* SbTa₅ (space group P6̄2m, no. 189): SevenNet-l3i5 (machine-learned potential) (remark: doubtful: the cell is unstable against strain in DFT) bulk modulus B 181 GPa
* Au₂GeMgSe₄ (space group I4̄2m, no. 121): PET-MAD-S 1.6 (machine-learned potential) (remark: without LO-TO splitting) top zone-centre optical mode 276 cm^-1
* SeSnTe₃Zn₃ (space group R3m, no. 160): MACE-MPA-0 (machine-learned potential) mean atomic volume 25 Å³ per atom
* C₂H₈CdN₂O₄Te₂ (space group P2₁/c, no. 14), under an applied pressure of 8 GPa: B3PW91 calculated direct gap Eg,dir 3.382 eV
* Ta₂Te₃ (space group C2/m, no. 12), (001) plane strained biaxially by -1%: r²SCAN+D3(BJ) electronic density of states near the Fermi level (within about 0.2 eV) 0.366 states/eV per atom, strain energy per atom 1.899 meV atom⁻¹, average in-plane normal stress (+ tensile, − compressive) -1.029 GPa
* AsCu₅Ti (space group P4/mmm, no. 123): PET-OMat-S (machine-learned potential) lowest q = 0 optical phonon frequency ν_opt (minus sign if imaginary) 92.48 cm^-1
* In6GaBi (space group P4/mmm): MACE-MPA-0 (machine-learned potential) (remark: without LO-TO splitting) top zone-centre optical mode 104 cm^-1
* F₂O₉Pb₂Ti₄ (space group C2/m, no. 12), biaxially strained by +2% in the (010) plane, cell otherwise fixed: GGA-PBEsol effective mass of electrons 1.51 m_0
* OP₂S₂ (space group C2/m, no. 12): MACE-MPA-0+D3(BJ) (machine-learned potential) mean atomic volume 18 Å³ per atom
* Al₂In (space group P3̄m1, no. 164), biaxially strained by -3% in the (0001) plane, cell otherwise fixed: WC (remark: without LO-TO splitting) top zone-centre optical mode 274 cm^-1
* Al₃GeIrSnY₃ (space group P6̄, no. 174), under uniaxial strain of +0.75% in the [112̄0] direction: HSE mean atomic volume 21 Å³ per atom
* Ga2B2P3Sb (space group R3m), +1.5% biaxial strain in the (0001) plane: LAK directionally averaged hole effective mass (harmonic mean) 0.246 m_0
* C₂₀H₁₆Cl₄Cu₄N₄ (space group P1̄, no. 2): DD-RSH-CAM calculated direct gap Eg,dir 4.724 eV
* BaMn₂Si₂ (space group I4/mmm, no. 139): PBEsol+DMFT largest paramagnetic-state d-shell local moment at long times 2.126 Bohr magnetons, largest instantaneous d-electron local moment 2.732 Bohr magnetons
* ZrMo3Se6Te2 (space group P3m1): LDA (remark: doubtful: it includes the strain energy of another functional's geometry) ΔHf -0.5 eV/atom
* UNi4Zn (space group F-43m): LDA+SOC mean atomic volume 13 Å³ per atom